Simulation summary

Calculations on As$_{B}$ in c-BN (q = +1, 1 unpaired spin, defect density 1e20 cm⁻³, without phonon-carrier scattering) with PBEsol (partly with r²SCAN force constants) + T-matrix and Boltzmann transport (remark: the same calculation in r2SCAN missed its lab check on dopants that give free carriers; leaves out scattering by the defect's spin or reorientation; from a small supercell, whose images affect the defect strongly) yield an average inverse relaxation time for phonon-defect scattering at 3 THz (mass term only) of 0.79 ns⁻¹, an average inverse relaxation time for phonon-defect scattering at 4 THz (mass term only) of 3.3 ns⁻¹, an average inverse relaxation time for phonon-defect scattering at 6 THz (mass term only) of 45 ns⁻¹, an average inverse relaxation time for phonon-defect scattering at 8 THz (mass term only) of 500 ns⁻¹, an average inverse relaxation time for phonon-defect scattering at 12 THz (mass term only) of 94 ns⁻¹ and an average inverse relaxation time for phonon-defect scattering at 16 THz (mass term only) of 66 ns⁻¹.
Calculations on the etch step (*O)2(*S)SiF + H2O(g) → (*O)(*S)SiF(OH) + *OH (H2O breaking the Si-O back bond; S in place of one of the site's O neighbours) on hydroxylated (101) surface of α-cristobalite SiO$_{2}$ with 4.9 single silanol groups nm⁻² (periodic surface cell, 1.63 nm² in area) with r²SCAN+rVV10 yield a r(Si-O) at the TS, bond formed of 1.86 Å, a r(O-H) at the TS, bond formed of 1.16 Å, an oxygen-hydrogen distance in the transition-state geometry, for the bond that breaks of 1.27 Å, a silicon-oxygen distance in the transition-state geometry, for the bond that breaks of 1.82 Å and a lower bound on the barrier's imaginary frequency along the reaction coordinate at the transition state of 886 cm-1.
Calculations on an O atom (neighbours Zn at 1.90 Å (which has 3 O), Zn at 1.98 Å (4 O), Zn at 2.00 Å (4 O), In at 2.24 Å (6 O); 2.55 Å from the defect) at an O vacancy (charge +2; the missing O was bonded to 2 In and 2 Zn; nearest metals Zn at 2.1 Å, In at 2.1 Å, In at 2.5 Å, Zn at 2.7 Å and Zn at 3.3 Å) in amorphous In-Ga-Zn-O (In:Ga:Zn = 1:1:2) (spectral broadening 1 eV, measured ZnO peak used as the energy calibration standard) with r²SCAN with a full core hole (remark: not checked against measurements; a learned potential made the glass) yield an O K-edge XANES peak height (absolute cross section, peak 1 of 3) of 0.92 Mb, a peak absorption cross section at the oxygen K edge (2nd peak out of 3) of 0.75 Mb and an oxygen K-edge X-ray absorption cross section at peak 3 of 3 of 0.50 Mb.
With r²SCAN, we obtain for Ti substituting for Si at the coincidence interface of C54 TiSi2(001) with Ti-terminated TiN(111) (antisite coverage of one per 1.38 nm², surface unit cells matched 7:19, relative rotation 4.2°, -3.1% and -3.6% strain on TiN, a < b < c setting) (remark: this method missed its lab check; an idealized interface, with no sites tried inside the TiN; a lower, rearranged form isn't counted; may not be fully relaxed; the host has moments that may be an artifact; the interface was relaxed in a higher electronic state; the conductor would break within itself first) a change in work of separation per antisite atom from the Rice–Wang model, antisite on the TiN fracture surface, negative for embrittlement of 0.86 eV and a change in W$_{sep}$ per unit area, antisite on the TiN side after fracture of 0.10 J/m².
Calculations on the gas-phase reaction GaH2(NMe2) → GaH + HNMe2 with PBE0-D3(BJ) (remark: not checked against measurements) yield a reaction enthalpy change, ΔH$_{rxn}$ (298 K) of 118.5 kJ/mol and a ΔS(298 K, 1 bar) for the reaction of 148 J/(mol K).
Calculations on an ordered monolayer of the phosphonic acid C4H11O3P (R-PO(OH)2 → RPO3H* + ½ H2, R = butyl) on (100) face of bare copper (molecules packed at 3.94 per nm², 1 to a cell) with BEEF-vdW on rev-vdW-DF2 geometries (remark: not checked against measurements) yield an energy of reaction per attached molecule starting from the unfunctionalised substrate and the gas (negative if downhill) of -1.45 eV and a bare-surface work function Φ$_{0}$ of 4.73 eV.
With B2GP-PLYP-D3(BJ)//ωB97X-D3(BJ), we obtain for the gas-phase reaction e + AlH$_{2}$(NiPr$_{2}$) → NiPr$_{2}$⁺ + AlH$_{2}$⁻ + e (ion-pair formation, rearranged cation) (remark: not checked against measurements) a 0 K thermochemical threshold energy of 8.12 eV.
Calculations on a polar o-phase (Pca21) Hf$_{0.5}$Zr$_{0.5}$O$_{2}$ (010) film with 6 layers of metal ions and vacuum on both sides (polar c axis, alternating Hf and Zr planes, 1 O adsorbed as peroxide on each surface per 27 Å² cell) with LDA on r²SCAN+rVV10 geometries (remark: not checked against measurements) yield an E$_{surf}$ (mean of both faces, relative to the crystal and free O2 at 0 K) of 2.00 J/m², a relative energy (references: bulk monoclinic P21/c and free O$_{2}$, 0 K) of 595.1 meV per cation, a parent-crystal ΔE vs. bulk monoclinic (P21/c) of 43.3 meV per cation, an adsorption energy per O atom as peroxide, relative to the bare film and O$_{2}$ (negative if favorable) of -0.045 eV and a magnitude of the vacuum potential step across the slab of 0.09 eV.
With ωB97M-V//ωB97X-D3(BJ), we obtain for gaseous GeMe3Br (name: bromotrimethylgermane) (remark: not checked against measurements; the ion is at best metastable) a vertical detachment energy of the anion (weakly bound fragments) of 3.45 eV.
With HISS, we obtain for Cl_i in amorphous InGaZnO$_{4}$ with a low mass density of 5.24 g/cm³ (at a site where it rests at charge -1 as a chloride ion, with Cl bonded to In at 2.43 Å, Fermi level at the conduction band minimum, against ½Cl2) (remark: a learned potential made the glass; not checked against measurements; one site in one model) a ΔE$_{f}$ (charge -1) of -1.44 eV.
Calculations on the reaction Si-C + NH3 → Si-NH2 + H-C of one molecule with one Si-C bond in amorphous Si$_{46}$N$_{32}$C$_{26}$H$_{28}$ (SiCN:H, [H] = 21 at.%) (for a representative 1.91 Å bond between the Si under attack (bound to 2 N, 2 C) and the leaving-group C (bound to 4 Si, at 98°, 118° and 137° to the bond)) with transition-state theory on r²SCAN+rVV10 (remark: not checked against measurements; the glass is a bond-switching model; no tunnelling or back reaction) yield a base-10 logarithm of the ZPE-inclusive rate prefactor in s⁻¹ at 25 °C of 12.7, a base-10 logarithm of the ZPE-inclusive rate prefactor in s⁻¹ at 400 °C of 11.8 and a base-10 logarithm of the ZPE-inclusive rate prefactor in s⁻¹ at 900 °C of 11.5.
Calculations on the reaction IrF2* + H* → IrF* + HF* on Ir(211) precovered with 3.7 N per nm² (slab area 1.09 × 10⁻¹⁴ cm² per cell) with r²SCAN+rVV10//rev-vdW-DF2 (remark: the same calculation in rev-vdW-DF2 missed its lab check on clean surfaces' barriers; an adsorbed state may be short-lived) yield an activation energy relative to the separately adsorbed reactants of 0.40 eV.
With r²SCAN, we obtain for an O atom (bonded to 1 In and 2 Zn; to 2 In and 2 Zn without the defect; 2.02 Å from the defect) at interstitial H (charge -1; as a hydroxyl; nearest metals Zn at 2.4 Å, Ga at 2.5 Å, Zn at 3.0 Å, In at 3.2 Å and Ga at 3.3 Å) in amorphous In-Ga-Zn-O (In:Ga:Zn = 4:2:3) (remark: not checked against measurements; a learned potential made the glass; it may ionize in a larger cell; metals trap two of the electrons, and in HSE06 such forms are almost never as stable as charge +1; includes a lasting rearrangement of the glass; without the cell's charged background, about 0.2 eV higher per unit of positive charge; with the core hole its sign may differ) an O 1s XPS binding energy shift (initial-state approximation) referenced to the mean of all O sites in the defect-free film of -0.56 eV and a defect-induced initial-state shift in the O 1s binding energy of the same atom of -0.50 eV.
Calculations on CCHCHCCCH$_{2}$CH$_{2}$CO/Ru(0001) with r²SCAN+rVV10//rev-vdW-DF2 (remark: the same calculation in rev-vdW-DF2 missed its lab check) yield a formation energy taking CH$_{4}$(g), H$_{2}$O(g) and H$_{2}$(g) as reference states of 7.74 eV.
Calculations on F on O's site in amorphous In-Ga-Zn oxide (In:Ga:Zn = 1:4:1) (at an O site originally bonded to Ga at 1.80 Å, Ga at 1.81 Å, Ga at 2.03 Å) with HSE06 (relaxed in HSE06) (remark: a learned potential made the glass; not checked against measurements; one site in one model) yield a V_O filling energy per ½F$_{2}$ (charge 0 vacant, +1 occupied, ε$_{F}$ at the CBM, negative if energy is released) of -3.48 eV and a V_O filling energy per ½F$_{2}$ (charge +2 vacant, +1 occupied, ε$_{F}$ at the CBM, negative if energy is released) of -5.84 eV.
Calculations on the gas-phase dissociative ionization e⁻ + RhCp(C2H4)(CO) → RhCp(CO)⁺ + C2H4 + 2 e⁻ with r²SCAN-D4//ωB97X-D3(BJ) (remark: not checked against measurements) yield a 0 K thermochemical threshold energy of 8.98 eV.
Calculations on rutile TiO$_{2}$ with 2 Al_Ti and 1 V_O per 8-f.u. cell (space group Cm, lowest-energy configuration sampled, fully relaxed at zero pressure, a ≤ b in the parent rutile frame) with LDA (remark: the same calculation in r2SCAN+rVV10 missed its lab check; a lower form of the rutile cell exists; undoped rutile TiO2 comes out much too soft) yield a polar soft-mode frequency ω$_{SM}$ along a of 271 cm-1, a frequency of the soft mode polarized along b of 271 cm-1, a frequency of the c-polarised soft phonon of 125 cm-1, a fraction of the a-axis ionic permittivity due to the soft mode of 0.11, a soft-mode fraction of the ionic dielectric constant along b of 0.11 and a soft-mode share of the c-axis lattice permittivity of 0.13.
With r²SCAN+rVV10, we obtain for the reaction O-H* + Hf(NMe2)4 → O-Hf(NMe2)3* + HNMe2 (Hf(NMe2)4 = tetrakis(dimethylamido)hafnium) at a full inhibitor layer of trimethoxy(propyl)silane (bound by Si(nPr)(OMe)3 + H* → SiC5H13O2* + CH4O; 2.5 per nm²), less one molecule per cell, on amorphous HfO2 with 6.7 OH per nm² (1.19 nm² cell) (remark: not checked against measurements; one patch of a glass that a learned potential made; the top may be a constrained point on the way into the layer) an apparent activation energy relative to the separated reactants of -0.24 eV and an increase in TS energy caused by the inhibitor, relative to the uninhibited surface, each at its best site of 1.81 eV.
Calculations on the reaction Y* + 3 F* + 2 Hacac(g) → Y vacancy + YF(acac)2(g) + 2 HF(g) at a top Y atom (originally bonded to 8 F) on (010) YF$_{3}$ surface (periodic surface cell, 1.66 nm² in area) with RPBE//r²SCAN+rVV10 (remark: r2SCAN+rVV10 missed its lab check on which materials etch) yield a ΔE$_{rxn}$ per atom removed (overall reaction) of 2.76 eV.
With HSE06-D3(BJ)//r²SCAN+rVV10 with a ωB97M-V cluster correction, we obtain for the reaction PH2* + H* → PH* + H2(g) (elimination from an adsorbed fragment; the group's H leaves with the other site's H, and its P atom bonds to that site) at neighbouring atoms of two dimers in one row (Ge-PH2 and Ge-H) on otherwise H-saturated Si(001)(2×1) (slab model with a 2.36 nm² lateral cell) (remark: not checked against measurements) a reaction energy to the separated products of 1.54 eV, an energy change of reaction up to the adsorbed products of 1.47 eV and a desorption energy E$_{des}$ (gaseous product) of 0.07 eV.
Calculations on interstitial H in non-crystalline In-Ga oxide of metal ratio In:Ga = 2:1 (model 2 (180 atoms/cell)) with r²SCAN (remark: a learned potential made the glass; not checked against measurements) yield an average energy across every O site relative to the most stable form found, +1 charge state of 0.76 eV and a site-to-site energy standard deviation over all O sites, charge +1 of 0.38 eV.
Calculations on the mean line of the regular O atoms inside the amorphous SiO2 on the channel's lower face in a stack of Al-doped HfO$_{2}$/SiO$_{2}$ bilayer on the Si(001) substrate with HSE06 ΔSCF (remark: one small model of the interface; includes this model's interface dipole) yield an O 1s core-level shift relative to the mean binding energy inside the amorphous SiO$_{2}$ on the channel's top face of 0.17 eV.
With ωB97X-D3(BJ), we obtain for the transition state of the gas-phase ligand exchange Ir(EtCp)(cod) + Al(CH3)3 → Ir(CH3)(cod) + Al(EtCp)(CH3)2 (singlet path, step 1 of 2; cod: 1,5-cyclooctadiene) an Al–C distance (bond formed in the reaction) of 2.29 Å and a Mayer bond index of the Al-C bond that the reaction creates of 0.44.
Calculations on the gas-phase reaction IrCp(CO)2 + NH3 → Ir(NH2)(CO)2 + CpH with transition-state theory on ωB97M(2)//PBE0-D3(BJ) (remark: not checked against measurements; the saddle lies below the separated products; the barrier from the reactants' complex may be much higher) yield a log10 of the pseudo-first-order rate constant in s⁻¹ at 100 Pa of co-reactant and 200 °C of -12.4, a log10 of the pseudo-first-order rate constant in s⁻¹ at 100 Pa of co-reactant and 300 °C of -9.9 and a log10 of the pseudo-first-order rate constant in s⁻¹ at 100 Pa of co-reactant and 400 °C of -8.1.